Calculated properties

Q: What does r2SCAN give for HgBe2SSe2 (P3m1)?
A: The hole effective mass (harmonic mean over directions) is 0.385 m0.

When GaN (adamantine) is measured, the band gap is 3.4 eV (300 K).
Q: What does HSE06 give for GaN (R3m)?
A: The calculated band gap is 3.12 eV.